DFT results

Q: What does HSE06 on r2SCAN geometries give for an O atom (neighbours Zn at 1.89 Å (which has 3 O), In at 2.04 Å (6 O), In at 2.13 Å (5 O); 3.41 Å from the defect) at an O vacancy holding one H (charge 0; as H on metal; the missing O was bonded to 1 In, 1 Ga and 1 Zn; nearest metals In at 1.9 Å, Zn at 2.0 Å, Ga at 2.3 Å, In at 2.8 Å and In at 3.5 Å) in InGaZnO4 in the amorphous phase (remark: not checked against measurements; a learned potential made the glass; it may ionize in a larger cell; this form is never the stable one in HSE06)?
A: The contact hyperfine parameter for O-17 is -58.5 MHz, the oxygen-17 principal hyperfine parameter A of smallest magnitude is -50.6 MHz, the intermediate-magnitude principal value of the ¹⁷O hyperfine tensor is -51.3 MHz and the largest-magnitude principal component of the oxygen-17 hyperfine interaction is -73.7 MHz.